Calculated properties

Co2As2O7 (space group P21/c) was studied in r2SCAN meta-GGA, where its highest magnetic moment on any atom equals 2.56 Bohr magnetons, its μ_0M_s equals 0.00 T and its energy change from FM to the most stable non-FM ordering equals -6 meV per magnetic atom.

Si2O3Cl2 (space group R-3) (temperature: 300, carriers: electrons, doping: 19) was studied in strained cells' stresses (r2SCAN+rVV10), where its longitudinal elastic modulus (AMSET input) equals 29 GPa.

Within r2SCAN+rVV10, V2W3O14 (space group R-3m) is found to have a ΔEf of -2.29 eV per atom.

Within r2SCAN+rVV10, Sr7PbS8 (space group Fm-3m) is found to have a ρ of 4.12 g/cm3, a formation energy ΔEcp relative to the most competing phases of 5 meV atom⁻¹ and an E_coh of 4.84 eV per atom.

Co16MoO6(TeO4)(TeO6)3(TeO3)3 (space group P1) was studied in r2SCAN+U+rVV10, where its ΔEf equals -1.26 eV per atom.

Within r2SCAN meta-GGA, Zn2(AsO4)(OH) (space group P-1) is found to have a magnetic moment per atom of 0.00 Bohr magnetons per atom.

CdAl8B14 (space group P-6m2) was studied in r2SCAN meta-GGA, where its shear modulus μ equals 78 GPa and its Young's modulus equals 200 GPa.

Within r2SCAN meta-GGA, K5Ti3ON5 (space group Ima2) is found to have a shear modulus μ of 20 GPa and a Young's modulus of 53 GPa.

AgIrS2 (space group R-3m) was studied in r2SCAN+rVV10, where its shear modulus μ equals 27 GPa and its Young's modulus equals 76 GPa.

The (210) surface of C15 HfCo2 (space group Fd-3m) was studied in r2SCAN meta-GGA, where its E_vac − EF equals 4.00 eV.

Within r2SCAN meta-GGA, KB4CN3 (space group Pmm2) is found to have a magnetic moment per atom of 0.00 Bohr magnetons per atom.

Within r2SCAN meta-GGA, ScZr2NbN4 (space group I-4m2) is found to have a shear modulus μ of 164 GPa and a Young's modulus of 407 GPa.

Ba2NiHfO6 (space group P-3m1) was studied in r2SCAN+U, where its V/N equals 15.1 A^3/atom.

Within r2SCAN meta-GGA, a Ba4ZnInNb2O12(001) slab (space group P4/mmm) is found to have a γ_surf of 0.98 J m-2.

Within HSE06 hybrid DFT, MgSi2O5 (space group Pbam) is found to have a theoretical direct gap Eg^dir of 6.95 eV.

Within HSE06 hybrid DFT, Cu2BeSiTe4 (space group Pmn21) is found to have a theoretical direct gap Eg^dir of 1.23 eV, a theoretical band gap in the presence of spin-orbit coupling of 0.80 eV, a ρ of 5.55 g/cm3 and a formation energy ΔEcp relative to the most competing phases of 8 meV atom⁻¹.